DFT results

Task: estimate the r2SCAN result for SrIrO3 (space group R-3) (remark: the magnetic order is undecided).
Answer: max. atomic moment 0.45 μB, magnetization 0.00 T, magnitude of the spin polarisation P at the Fermi energy 0.00 % and E(lowest non-FM order) − E(FM) -1 meV per magnetic atom

Q: What does r2SCAN give for a (101) slab of Mo<sub>2</sub>Hf<sub>2</sub>KRbCs<sub>2</sub>N<sub>8</sub> (space group P2<sub>1</sub>)?
A: The γ<sub>surf</sub> is 1.1 J/m².

Q: What does r2SCAN+rVV10 give for a (100) slab of ScLuBr<sub>4</sub>Cl<sub>2</sub> (space group C2/m)?
A: The E<sub>vac</sub> − E<sub>VBM</sub> is 7.6 eV.

Q: What does r2SCANh give for NbTaBaO<sub>6</sub> (space group P-1)?
A: The volume per atom is 16 Å³/atom.

Q: What does r2SCAN give for Sc<sub>4</sub>NaB<sub>4</sub>O<sub>2</sub>N (space group P-3m1)?
A: The bulk modulus B<sub>0</sub> is 159 GPa.

Q: What does HSE06 give for V<sub>2</sub>CrLiS<sub>4</sub> (space group P3m1)?
A: The calculated band-gap energy is 0.2 eV.

Q: What does r2SCAN give for NaAu (space group Fm-3m)?
A: The bulk modulus B<sub>0</sub> is 21 GPa.

Task: estimate the r2SCAN+U result for a (012) slab of CuLu<sub>3</sub>O<sub>6</sub> (space group P-1).
Answer: γ<sub>surf</sub> 1.2 J/m²

Q: What does r2SCAN give for Cs4Hg3Cd3Te6S2 (space group C2)?
A: The calculated band-gap energy is 1.7 eV.

Q: What does strained cells' stresses (r2SCAN+rVV10) give for Bi<sub>3</sub>SbS<sub>6</sub> (space group R-3m) (temperature: 900, bands: hse06, carriers: holes, doping: 19)?
A: The longitudinal elastic stiffness given to AMSET is 64 GPa.

Q: What does r2SCAN give for Bi<sub>4</sub>Cd (space group P2<sub>1</sub>/c)?
A: The E<sub>f</sub> is 0.1 eV/atom.

Q: What does HSEsol give for boron nitride (space group P4<sub>2</sub>/mcm)?
A: The total magnetic moment per atom is 0.0 Bohr magnetons per atom.